Calculated properties

| Formula | Case | Theory | Remark | Enthalpy of mixing from the two-dimensional end members ZrTiSe4 and ZrTiTe4 of the same structure type [meV atom⁻¹] |
|---|---|---|---|---|
| ZrTiTe2Se2 | isolated sheet | DFT (LDA) | doubtful: it includes the strain energy of another functional's geometry | 6.027 |